Computed values

1. Mn₂₃C₆ (space group Fm3̄m): PBEsol+DMFT largest lasting moment of a d shell in the paramagnet 1.103 μB, largest instantaneous moment of a d shell 2.302 μB
2. ScAg2Sb (space group P4/mmm), neutral Sb vacancy, 32-atom cell: HSE06 density of states within about 0.4 eV of the Fermi level 0.313 states/eV per atom